DFT results

bare, unpassivated (100) TiN, surface Ti atom (bonded to 5 N, and to N of the adsorbate; 0.4 Å above the adsorbate-free surface's top heavy atom) beside intact adsorbed NH, coverage 0.86 per nm² / PBEsol ΔSCF on r2SCAN+rVV10 geometries (remark: its lab check passed, but had no case like this; a bond of the surface opens) / core-level Ti 2p3/2 binding-energy shift (relative to the substrate's own line) 0.22 eV
(001)-oriented anatase TiO2 after surface hydroxylation (4.7 × 10¹⁴ terminal OH groups/cm²), surface Ti atom (bonded to 5 O, and to O of the adsorbate; 1.6 Å below the adsorbate-free surface's top heavy atom; Ti-O 1.69 to 2.60 Å, Ti-adsorbate O 2.02 Å) beside the adsorbed product of the step OH* + MeSO3H → O3SMe* + H2O, coverage 0.78 per nm² / PBEsol ΔSCF on r2SCAN+rVV10 geometries (remark: its lab check passed, but had no case like this; the real surface's full reconstruction is left out; the product may have lower forms; less sure for a transition metal in a compound) / core-level Ti 2p3/2 binding-energy shift (relative to the substrate's own line) -0.31 eV
AlN(10-10) with coadsorbed NH2 and H, one on each first-layer Al and N atom, respectively, Ti atom (in Cl3Ti; bonded to 3 Cl, and to 2 N of the surface) of the adsorbed product of the step N-H* + TiCl4 → N-TiCl3* + HCl, coverage 1.08 per nm² / r2SCAN ΔSCF on r2SCAN+rVV10 geometries (remark: not checked against measurements; the product may have lower forms; less sure for a transition metal in a compound) / core-level Ti 2p3/2 binding-energy shift (relative to Ti bonded to 4 Cl in gaseous TiCl4) -5.19 eV / initial-state part of the Ti 2p3/2 shift (relative to Ti bonded to 4 Cl in gaseous TiCl4) -4.07 eV / final-state (screening) part of the Ti 2p3/2 shift (relative to Ti bonded to 4 Cl in gaseous TiCl4) -1.12 eV
bixbyite (Ia-3) Y2O3 with a hydroxylated (111) face carrying bridging OH at an areal density of 3.1 nm⁻², Ti atom (in Cl3Ti; bonded to 3 Cl, and to 2 O of the surface) of the adsorbed product of the step O-H* + TiCl4 → O-TiCl3* + HCl, coverage 0.52 per nm² / PBEsol ΔSCF on r2SCAN+rVV10 geometries (remark: not checked against measurements; the product may have lower forms; less sure, as electrons probably drifted into a level that the hole pulls down; less sure for a transition metal in a compound) / core-level Ti 2p3/2 binding-energy shift (relative to Ti bonded to 4 Cl in gaseous TiCl4) -4.05 eV
bare α-Al2O3 (0001) substrate, Ti atom (bonded to 4 I, and to 3 O of the surface) of intact adsorbed TiI4, coverage 0.73 per nm² / HSE06 ΔSCF on r2SCAN+rVV10 geometries (remark: not checked against measurements; partly dissociated, with a bond stretched by over 18%; at best metastable, as a reacted form is lower; less sure, as electrons probably drifted into a level that the hole pulls down; less sure for a transition metal in a compound) / core-level Ti 2p3/2 binding-energy shift (relative to Ti bonded to 4 I in gaseous titanium tetraiodide) -0.47 eV
fluorinated m-HfO2(-111) at a coverage of 18.3 F atoms nm⁻², Ti atom (bonded to 4 Cl, and to 2 F of the surface) of intact adsorbed TiCl4, coverage 0.76 per nm² / r2SCAN ΔSCF on r2SCAN+rVV10 geometries (remark: not checked against measurements; the surface is metastable, as it has a lower form; partly dissociated, with a bond stretched by over 18%; a bond of the surface opens; less sure for a transition metal in a compound) / core-level Ti 2p3/2 binding-energy shift (relative to Ti bonded to 4 Cl in gaseous TiCl4) -0.15 eV / initial-state part of the Ti 2p3/2 shift (relative to Ti bonded to 4 Cl in gaseous TiCl4) 0.79 eV / final-state (screening) part of the Ti 2p3/2 shift (relative to Ti bonded to 4 Cl in gaseous TiCl4) -0.94 eV
clean C54-TiSi2(001), surface Ti atom (bonded to H and 8 Si, and to Si of the adsorbate; 0.1 Å above the adsorbate-free surface's top heavy atom) beside intact adsorbed SiH3(NiPr2), coverage 0.64 per nm² / PBEsol ΔSCF on r2SCAN+rVV10 geometries (remark: its lab check passed, but had no case like this; the thin slab distorts; the surface is metastable, as it has a lower form; a bond of the surface opens) / core-level Ti 2p3/2 binding-energy shift (relative to the substrate's own line) 0.44 eV
bare Rh(111), Ti atom (in I3Ti; bonded to 3 I, and to 4 Rh of the surface) of reacted TiI4 (split into I3Ti (on Rh) and I (on Rh)), coverage 1.01 per nm² / PBEsol ΔSCF on r2SCAN+rVV10 geometries (remark: not checked against measurements; other products may be lower; less sure for a transition metal in a compound) / core-level Ti 2p3/2 binding-energy shift (relative to Ti bonded to 4 I in gaseous titanium tetraiodide, after adding the adsorbate-free surface's work function) -3.17 eV